With r2SCAN+rVV10, we obtain for the etch step (*Si)GeCl3 + Cl(g) → *Si• + GeCl4(g) (Cl• breaking the last Ge-Si back bond, from the Ge side; once the site has reacted with 2 Cl2) on Si₀.₅Ge₀.₅(100)-(2×1) with one Cl per dimer atom (initial Ge site coordination: 3 Cl at 2.17/2.17/2.17 Å + 1 Si at 2.52 Å, A_cell = 1.22 nm²) (remark: includes the strain of a crowded layer; one random arrangement of the alloy) a Ge-Cl separation at the saddle point (bond formed in the reaction) of 2.72 Å, a Ge-Si separation at the saddle point (bond broken in the reaction) of 2.64 Å and a lower limit of the imaginary vibrational frequency at the transition state of 158 cm-1.
Calculations on the etch step (*Ge)GeCl3 + Cl(g) → *Ge• + GeCl4(g) (Cl• breaking the last Ge-Ge back bond) on Ge(111), with one H on each top Ge atom (1.25 nm² cell) with r2SCAN+rVV10 (remark: its electronic state is in doubt; the saddle covers only a later part of the step) yield a Ge-Cl separation at the saddle point (bond formed in the reaction) of 2.15 Å, a Ge-Ge distance at the transition state, a bond that the reaction breaks of 3.10 Å and a lower limit of the imaginary vibrational frequency at the transition state of 46 cm-1.